ZnGaInO<sub>4</sub> (P2/m, No. 10), (F<sub>i</sub> + F<sub>O</sub>) complex, Ga and Zn ordered in rows, charge +1, spin 1/2, on the O site with 2 Ga and 2 Zn at a mean 1.99 Å, about C1 symmetry, nucleus: F with 1 Ga at 1.83 Å, part of the defect, 4.05 Å from the atom with the most spin | HSE06 (remark: in a test radical the isotropic part was over 25% off the all-electron value) | principal value of A(¹⁹F) with the smallest magnitude: 0.64 MHz | ¹⁹F hyperfine A-tensor eigenvalue with the second-largest absolute value: -2.06 MHz | principal fluorine-19 hyperfine coupling of greatest magnitude: -3.87 MHz | A<sub>FC</sub>^core(¹⁹F): -0.87 MHz